Task: estimate the r2SCAN result for Rh2Si (Pnma) (Co2Si-type structure, axes b < a < c, in tension along [010], other stresses relaxed).
Answer: true tensile stress σ at ε = 1% 2.21 GPa, true tensile stress σ at ε = 2.5% 5.40 GPa, true tensile stress σ at ε = 5% 10.2 GPa, true tensile stress σ at ε = 7.5% 13.8 GPa and true tensile stress σ at ε = 10% 16.4 GPa

Q: What does PBEsol give for a periodically ordered alloy containing 1 Sc_Ru per 16 Ru lattice sites in Ru (P63/mmc, No. 194) (electrically neutral P-6m2 cell of Ru15Sc, tensile test along [0001], fully relaxed apart from the imposed strain)?
A: The true tensile stress σ at ε = 1% is 4.87 GPa, the true tensile stress σ at ε = 2.5% is 11.6 GPa, the true tensile stress σ at ε = 5% is 21.1 GPa, the true tensile stress σ at ε = 7.5% is 28.4 GPa, the true tensile stress σ at ε = 10% is 32.5 GPa and the true tensile stress σ at ε = 12.5% is 33.9 GPa.

Q: What does PBEsol give for ZrN (Fm-3m) (in tension along [210], other stresses relaxed)?
A: The true tensile stress σ at ε = 1% is 3.95 GPa, the true tensile stress σ at ε = 2.5% is 9.49 GPa, the true tensile stress σ at ε = 5% is 17.6 GPa, the true tensile stress σ at ε = 7.5% is 24.1 GPa, the true tensile stress σ at ε = 10% is 29.1 GPa and the true tensile stress σ at ε = 12.5% is 32.3 GPa.

Q: What does PBEsol give for intermetallic CoAl (Pm-3m, No. 221) (under uniaxial tension along [221], all other stress components relaxed)?
A: The true tensile stress σ at ε = 15% is 28.5 GPa.

Task: estimate the PBEsol result for the tantalum nitride TaN (P-6m2, No. 187) (WC-type, uniaxial tension along [2-1-13], other stress components relaxed).
Answer: true tensile stress σ at ε = 1% 5.99 GPa, true tensile stress σ at ε = 2.5% 14.1 GPa, true tensile stress σ at ε = 5% 25.7 GPa, true tensile stress σ at ε = 7.5% 34.6 GPa, true tensile stress σ at ε = 10% 41.3 GPa and true tensile stress σ at ε = 12.5% 45.7 GPa

Task: estimate the r2SCAN result for intermetallic TaAl3 (I4/mmm, No. 139) (D022, uniaxial [001] tension under a fixed hydrostatic pressure of 4 GPa, all other stress components relaxed, stress and strain taken as increments from the hydrostatic state).
Answer: true tensile stress σ at ε = 15% 32.1 GPa

Task: estimate the RPBE result for W (Pm-3n, No. 223) (A15-type, [100] tensile loading, transverse and shear stresses relaxed) (remark: past the first instability in r2SCAN).
Answer: true tensile stress σ at ε = 30% 44.6 GPa, true tensile stress σ at ε = 32.5% 44.5 GPa, true tensile stress σ at ε = 35% 44.2 GPa and true tensile stress σ at ε = 37.5% 43.7 GPa

Q: What does r2SCAN give for intermetallic PtAl2 (Fm-3m, No. 225) (fluorite-type, strain applied normal to the (110) planes, in-plane lattice constrained) (remark: past the first instability in r2SCAN)?
A: The true tensile stress σ at ε = 18% is 24.9 GPa, the true tensile stress σ at ε = 21% is 25.9 GPa, the true tensile stress σ at ε = 24% is 25.9 GPa and the true tensile stress σ at ε = 27% is 25.3 GPa.

Q: What does RPBE give for intermetallic VAl3 (I4/mmm, No. 139) (D0₂₂, ideal tension in [001], relaxed transverse and shear stresses)?
A: The true tensile stress σ at ε = 15% is 23.9 GPa.

Q: What does PBEsol give for a periodically ordered alloy containing 1 In_Cu per 16 Cu lattice sites in Cu (Fm-3m, No. 225) (neutral Cu15In cell of space group Im-3m, uniaxial tension along [110], other stress components relaxed)?
A: The true tensile stress σ at ε = 1% is 1.27 GPa, the true tensile stress σ at ε = 2.5% is 2.75 GPa, the true tensile stress σ at ε = 5% is 4.09 GPa, the true tensile stress σ at ε = 6.2% is 4.39 GPa, the true tensile stress σ at ε = 6.8% is 4.31 GPa and the true tensile stress σ at ε = 7.5% is 4.33 GPa.

Q: What does RPBE give for SiC (F-43m, No. 216) ([100] tensile test at a constant confining pressure of 4 GPa, other stresses relaxed, stress and strain measured from the hydrostatically compressed state)?
A: The true tensile stress σ at ε = 15% is 53.3 GPa, the true tensile stress σ at ε = 17.5% is 61.5 GPa, the true tensile stress σ at ε = 20% is 69.2 GPa, the true tensile stress σ at ε = 22.5% is 76.1 GPa, the true tensile stress σ at ε = 25% is 82.1 GPa and the true tensile stress σ at ε = 27.5% is 87.1 GPa.

Task: estimate the r²SCAN+rVV10 result for P (Cmce, No. 64) (A17 structure with a shortest and b longest, pulled along [010], remaining stresses zero) (remark: past the first instability in r2SCAN+rVV10).
Answer: true tensile stress σ at ε = 7.5% 1.95 GPa, true tensile stress σ at ε = 10% 2.13 GPa, true tensile stress σ at ε = 12.5% 2.14 GPa and true tensile stress σ at ε = 15% 2.06 GPa

Task: estimate the r2SCAN result for Ga2O3 (R-3c) (corundum-type structure, in tension along [10-10], other stresses relaxed).
Answer: true tensile stress σ at ε = 1% 2.89 GPa, true tensile stress σ at ε = 2.5% 6.94 GPa, true tensile stress σ at ε = 5% 12.4 GPa, true tensile stress σ at ε = 7.5% 16.0 GPa, true tensile stress σ at ε = 8.8% 16.8 GPa and true tensile stress σ at ε = 10% 16.9 GPa

Q: What does RPBE give for the barium fluoride BaF2 (Fm-3m, No. 225) (fluorite structure, uniaxial tension along [111], all other stress components relaxed)?
A: The true tensile stress σ at ε = 1% is 0.50 GPa, the true tensile stress σ at ε = 2.5% is 1.18 GPa, the true tensile stress σ at ε = 5% is 2.12 GPa, the true tensile stress σ at ε = 7.5% is 2.77 GPa, the true tensile stress σ at ε = 10% is 3.13 GPa and the true tensile stress σ at ε = 11.2% is 3.22 GPa.

Q: What does RPBE give for the aluminum arsenide AlAs (F-43m, No. 216) ([100] tensile test at a constant confining pressure of 4 GPa, other stresses relaxed, stress and strain measured from the hydrostatically compressed state)?
A: The true tensile stress σ at ε = 15% is 13.7 GPa, the true tensile stress σ at ε = 17.5% is 16.2 GPa, the true tensile stress σ at ε = 20% is 18.5 GPa, the true tensile stress σ at ε = 22.5% is 20.6 GPa and the true tensile stress σ at ε = 25% is 22.3 GPa.

Task: estimate the optB88-vdW result for the hafnium sulfide HfS2 (P-3m1, No. 164) (1T, tensile strain along [10-10] with all other stresses allowed to relax).
Answer: true tensile stress σ at ε = 1% 1.32 GPa, true tensile stress σ at ε = 2.5% 3.23 GPa, true tensile stress σ at ε = 5% 6.16 GPa, true tensile stress σ at ε = 7.5% 8.80 GPa, true tensile stress σ at ε = 10% 11.1 GPa and true tensile stress σ at ε = 12.5% 13.1 GPa

Q: What does RPBE give for BN (P63mc, No. 186) (WZ, [2-1-10] tension, other σij = 0)?
A: The true tensile stress σ at ε = 15% is 78.4 GPa.

Q: What does RPBE give for the zinc oxide ZnO (P63mc, No. 186) (hexagonal wurtzite, one-dimensional strain perpendicular to (11-20), lateral cell dimensions kept constant)?
A: The true tensile stress σ at ε = 18% is 19.6 GPa.

Q: What does PBEsol give for an ordered alloy with Ca on 1 of 16 Mo sites in Mo (Im-3m) (neutral Mo15Ca cell of symmetry Pm-3m, in tension along [100], other stresses relaxed)?
A: The true tensile stress σ at ε = 1% is 3.38 GPa, the true tensile stress σ at ε = 2.5% is 8.09 GPa, the true tensile stress σ at ε = 5% is 14.8 GPa, the true tensile stress σ at ε = 7.5% is 20.1 GPa, the true tensile stress σ at ε = 10% is 23.8 GPa and the true tensile stress σ at ε = 12.5% is 25.0 GPa.

Q: What does PBEsol give for the niobium nitride NbN (Fm-3m, No. 225) (uniaxial strain εzz, z ⊥ (111), εxx = εyy = εxy = 0) (remark: in r2SCAN the structure is unstable, or nearly so, even before it's strained)?
A: The true tensile stress σ at ε = 1.2% is 4.98 GPa, the true tensile stress σ at ε = 3% is 12.0 GPa, the true tensile stress σ at ε = 6% is 22.8 GPa, the true tensile stress σ at ε = 9% is 31.8 GPa, the true tensile stress σ at ε = 12% is 39.2 GPa and the true tensile stress σ at ε = 15% is 44.8 GPa.

Q: What does RPBE give for the iridium oxide IrO2 (P42/mnm, No. 136) (rutile-type structure, uniaxial tension along [110], other stresses relaxed)?
A: The true tensile stress σ at ε = 1% is 3.86 GPa, the true tensile stress σ at ε = 2.5% is 9.10 GPa, the true tensile stress σ at ε = 5% is 16.5 GPa, the true tensile stress σ at ε = 7.5% is 22.3 GPa, the true tensile stress σ at ε = 10% is 26.4 GPa and the true tensile stress σ at ε = 12.5% is 28.3 GPa.

Task: estimate the PBEsol result for the hafnium silicide HfSi2 (Cmcm, No. 63) (C49 (axes c < a < b), relaxed uniaxial tension in the [010] direction).
Answer: true tensile stress σ at ε = 1% 1.57 GPa, true tensile stress σ at ε = 2.5% 3.76 GPa, true tensile stress σ at ε = 5% 7.18 GPa, true tensile stress σ at ε = 7.5% 10.2 GPa, true tensile stress σ at ε = 10% 12.8 GPa and true tensile stress σ at ε = 12.5% 15.1 GPa

Task: estimate the RPBE result for a periodically ordered alloy containing 1 C_N per 8 N lattice sites in titanium nitride TiN (Fm-3m, No. 225) (neutral Ti8N7C cell of symmetry Fm-3m, in tension along [100], other stresses relaxed).
Answer: true tensile stress σ at ε = 1% 4.56 GPa, true tensile stress σ at ε = 2.5% 10.4 GPa, true tensile stress σ at ε = 5% 17.5 GPa, true tensile stress σ at ε = 7.5% 22.3 GPa, true tensile stress σ at ε = 10% 25.2 GPa and true tensile stress σ at ε = 12.5% 26.2 GPa

Task: estimate the r2SCAN result for SiO2 (P41212, No. 92) (α-cristobalite structure, tension along [110] under uniaxial stress) (remark: the structure may change to another form before the highest stress; past the first instability in r2SCAN).
Answer: true tensile stress σ at ε = 15% 10.0 GPa, true tensile stress σ at ε = 15.3% 10.4 GPa, true tensile stress σ at ε = 15.6% 10.8 GPa, true tensile stress σ at ε = 16.2% 11.5 GPa, true tensile stress σ at ε = 17.5% 13.1 GPa and true tensile stress σ at ε = 20% 16.6 GPa

Q: What does r2SCAN give for intermetallic Ni3Al (Pm-3m, No. 221) (Cu3Au-type (L1_2), tensile loading in the [111] direction, zero transverse and shear stresses)?
A: The true tensile stress σ at ε = 1% is 3.60 GPa, the true tensile stress σ at ε = 2.5% is 8.60 GPa, the true tensile stress σ at ε = 5% is 16.0 GPa, the true tensile stress σ at ε = 7.5% is 22.0 GPa and the true tensile stress σ at ε = 10% is 26.9 GPa.

Q: What does PBEsol give for a periodically ordered alloy containing 1 N_As per 8 As lattice sites in gallium arsenide GaAs (F-43m, No. 216) (electrically neutral F-43m cell of Ga8As7N, tensile test along [111], fully relaxed apart from the imposed strain) (remark: the structure may change to another form before the highest stress)?
A: The true tensile stress σ at ε = 8.1% is 5.24 GPa, the true tensile stress σ at ε = 10.6% is 6.85 GPa, the true tensile stress σ at ε = 13.1% is 8.35 GPa, the true tensile stress σ at ε = 15.6% is 9.50 GPa, the true tensile stress σ at ε = 18.1% is 10.2 GPa and the true tensile stress σ at ε = 19.5% is 10.4 GPa.

Task: estimate the PBEsol result for a periodically ordered alloy containing 1 O_N per 8 N lattice sites in aluminum nitride AlN (P63mc, No. 186) (wurtzite, neutral Al8N7O model in P1, uniaxial tension in the [0001] direction, lateral stresses fully relaxed) (remark: may be of another magnetic state; the cell distorts with no load, and only one orientation of that was followed; a metastable form, as the cell has a lower one with no load).
Answer: true tensile stress σ at ε = 1% 2.95 GPa, true tensile stress σ at ε = 2.5% 7.54 GPa, true tensile stress σ at ε = 5% 15.2 GPa, true tensile stress σ at ε = 7.5% 22.4 GPa, true tensile stress σ at ε = 8.8% 25.6 GPa and true tensile stress σ at ε = 10% 27.9 GPa

Q: What does r2SCAN give for the tungsten carbide WC (P-6m2, No. 187) (isostructural with WC, tensile axis [0001], superposed isotropic pressure held at 8 GPa, remaining stresses relaxed, stress and strain with respect to the hydrostatically compressed crystal) (remark: past the first instability in r2SCAN)?
A: The true tensile stress σ at ε = 15% is 98.8 GPa, the true tensile stress σ at ε = 17.5% is 107.2 GPa, the true tensile stress σ at ε = 20% is 113.0 GPa, the true tensile stress σ at ε = 22.5% is 116.5 GPa, the true tensile stress σ at ε = 25% is 118.2 GPa and the true tensile stress σ at ε = 27.5% is 119.0 GPa.

Task: estimate the RPBE result for the barium zirconium oxide BaZrO3 (Pm-3m, No. 221) (cubic perovskite, uniaxial tension along [111], lateral stresses relaxed) (remark: past the first instability in r2SCAN).
Answer: true tensile stress σ at ε = 22.5% 33.1 GPa, true tensile stress σ at ε = 25% 35.5 GPa, true tensile stress σ at ε = 27.5% 37.6 GPa, true tensile stress σ at ε = 30% 39.6 GPa, true tensile stress σ at ε = 32.5% 41.3 GPa and true tensile stress σ at ε = 35% 42.8 GPa

Q: What does PBEsol give for Mo5Si3 (I4/mcm) (W5Si3-type structure, in tension along [110], other stresses relaxed) (remark: past the first instability in r2SCAN)?
A: The true tensile stress σ at ε = 12.5% is 26.7 GPa, the true tensile stress σ at ε = 15% is 28.3 GPa, the true tensile stress σ at ε = 17.5% is 28.9 GPa, the true tensile stress σ at ε = 20% is 29.0 GPa, the true tensile stress σ at ε = 22.5% is 28.8 GPa and the true tensile stress σ at ε = 25% is 28.6 GPa.

Q: What does RPBE give for the cadmium selenide CdSe (F-43m, No. 216) (under uniaxial tension along [100], all other stress components relaxed) (remark: past the first instability in r2SCAN)?
A: The true tensile stress σ at ε = 42.5% is 14.1 GPa, the true tensile stress σ at ε = 45% is 14.4 GPa, the true tensile stress σ at ε = 47.5% is 14.5 GPa, the true tensile stress σ at ε = 50% is 14.5 GPa and the true tensile stress σ at ε = 52.5% is 14.0 GPa.

Q: What does PBEsol give for the magnesium fluoride MgF2 (P42/mnm, No. 136) (rutile-type structure, uniaxial tension along [110], other stresses relaxed)?
A: The true tensile stress σ at ε = 1% is 1.81 GPa, the true tensile stress σ at ε = 2.5% is 4.30 GPa, the true tensile stress σ at ε = 5% is 7.83 GPa and the true tensile stress σ at ε = 7.5% is 10.5 GPa.